Simulation summary

cubic AlNiPtMg [#216], (110) facet, 8.5 Å slab by HSE06 hybrid DFT (remark: doubtful) -> work function 4.41 eV
tetragonal AlIn2Zr3 [#123] by r2SCAN meta-GGA -> density of states within about 0.4 eV of the Fermi level 0.633 states/eV per atom
tetragonal CsCl2 [#139], substitutional Sr on the Cs site (Sr(Cs)), site fraction 1/10 by DFT-LDA (remark: doubtful: it includes the strain energy of another functional's geometry) -> substitution energy -2.12 eV
V12Al3Sn [Fm-3] by OFR2 -> density of states within about 0.4 eV of the Fermi level 1.372 states/eV per atom
triclinic ordered MgSi0.75Ge0.25P0.5As1.5 [#1] by r2SCAN meta-GGA -> computed band gap 1.54 eV
YSc2Zn [P4mm], neutral Sc vacancy (4-fold site), 32-atom cell by r2SCAN meta-GGA -> mean outward shift of the defect site's first shell of neighbours -0.492 Å, largest shift of a host atom 0.492 Å
orthorhombic Pb6PtNiSrBa [#38] by HSE06 hybrid DFT -> density of states within about 0.4 eV of the Fermi level 0.369 states/eV per atom, energy of mixing from BaSrPt2Pb6 and BaSrNi2Pb6 in the Amm2 structure 0.368 meV/atom
tetragonal ordered HgSn0.5Ge0.5As2 [#82] by MACE-MPA-0+D3(BJ) (machine-learned potential) -> formation energy 0.07 eV per atom
BaAl2Te4 [P4/nbm], (101) surface, 5.2 Å film by HISS -> ionization potential 5.84 eV
Pb3Sn2HgTe6 [Pm], Ga substituting for Pb (site 2 of 3), 1 in 6 by r2SCAN+rVV10 -> density of states within about 0.4 eV of the Fermi level 0.283 states/eV per atom
orthorhombic ZrHf2N [#52] by HSE12s -> density of states within about 0.4 eV of the Fermi level 0.435 states/eV per atom
rhombohedral RbBrCl2 [#166], neutral Cl vacancy (V(Cl)), 48 atoms per supercell by HSE06 hybrid DFT -> computed widest gap near the Fermi level 2.338 eV, computed gap between filled and empty levels 2.338 eV, net spin moment of the cell 1 μB, largest spin moment on one atom 0.437 μB
monoclinic GaNi2La2 [#15] by r2SCAN+SOC -> density of states within about 0.4 eV of the Fermi level 0.695 states/eV per atom
tetragonal Zn3AuSr [#107], (100) facet, 4.3 Å slab by HSE06 hybrid DFT (remark: doubtful) -> work function 3.09 eV
chalcopyrite SnZnSb2, substitutional Pb on the Zn site (Pb(Zn)), site fraction 1/10 by r2SCAN meta-GGA -> lattice constant a 6.368 Å, lattice constant c 12.80 Å, mean distance from the doped site to its 4 nearest neighbours 2.988 Å, change in volume per atom 2.939 %
tetragonal FeMg2O4 [#141], neutral Fe vacancy (V(Fe)), 28-atom supercell, referenced to the pure elements by HSE06 hybrid DFT (remark: doubtful: it includes the strain energy of another functional's geometry) -> formation energy 9.40 eV
tetragonal Ta3Si [#82], (100) facet, 10.2 Å slab by HSE06 hybrid DFT -> computed band gap 0.00 eV [experiment: bulk Ta3Si (A15, Pm-3n): band gap 0 eV (a metal, no gap)]
ZnTe [P6422], Ir substituting for Zn, 1 in 12 by r2SCAN meta-GGA (remark: doubtful) -> substitution energy 2.27 eV
monoclinic CdSbI [#11], ultrathin sheet, 2-layer stack by DFT-LDA -> ionization potential 5.33 eV
tetragonal MoTa8 [#139] by DFT (PBEsol) -> density of states within about 0.2 eV of the Fermi level 1.165 states/eV per atom, shear modulus (Hill average) 74.89 GPa, Young's modulus (Hill average) 201.4 GPa, elastic constant C11 316.6 GPa, elastic constant C12 166.3 GPa, elastic constant C13 162.8 GPa
hexagonal NbLiO2 [#194], substitutional Mn on the Li site (Mn(Li)), 12.5% Mn doping by PBEsol+DMFT -> largest lasting moment of a d shell in the paramagnet 4.789 μB, largest instantaneous moment of a d shell 4.811 μB
monoclinic H2Ti6O13 [#12], neutral Ti vacancy (V(Ti)) (site 2 of 3), 42-atom supercell, referenced to the pure elements by DFT (PBEsol) -> formation energy 14.97 eV
tetragonal Cu4Ag3 [#139], (100) facet, 7.1 Å slab by r2SCAN meta-GGA -> mean distance to the nearest neighbour 2.546 Å, distance between the film's outermost nuclei 6.195 Å, shortest distance between two atoms 2.383 Å
tetragonal Ga2Ir3Fe [#123], (101) facet, 8.5 Å slab by DFT (PBEsol) -> density of states within about 0.2 eV of the Fermi level 0.658 states/eV per atom, spin polarisation near the Fermi level -25.37 %, largest spin moment on one atom 3.103 μB
tetragonal PdPt6Ru [#123], neutral Pd vacancy (V(Pd)), 32 atoms per supercell by r2SCAN meta-GGA -> mean outward shift of the defect site's first shell of neighbours -0.058 Å, largest shift of a host atom 0.074 Å
Sr2CaPbS4 [P2/m] by DFT (PBEsol) -> formation energy -1.79 eV per atom
tetragonal MoZr5 [#123], (101) facet, 12.7 Å slab by r2SCAN+SOC (remark: doubtful: the cells may differ in a second way, such as a distortion that only some of them made, so their differences needn't come from the stated change) -> density of states within about 0.2 eV of the Fermi level 1.175 states/eV per atom
rhombohedral ordered Cs0.5K0.5OsF6 [#166] by SevenNet-0 (machine-learned potential) -> bulk modulus 17 GPa
monoclinic CuCa2F8 [#12], (100) facet, 13.3 Å slab by SevenNet-0+D3(BJ) (machine-learned potential) -> surface energy 0.65 J/m²
tetragonal Ga3Re [#136], (100) facet, 12.9 Å slab by SevenNet-l3i5 (machine-learned potential) -> surface energy 1.34 J/m²
trigonal ordered W0.5Mo0.5S1.25Te0.75 [#156], neutral Te vacancy (V(Te)) (site 1 of 3), 48 atoms per supercell by r2SCAN+rVV10 -> mean outward shift of the defect site's first shell of neighbours -0.091 Å, largest shift of a host atom 0.122 Å
trigonal Ga2InN2As [#156], neutral Ga vacancy (V(Ga)) (next to 4 N), 48 atoms per supercell by HSE06 hybrid DFT -> computed gap between filled and empty levels 0.000 eV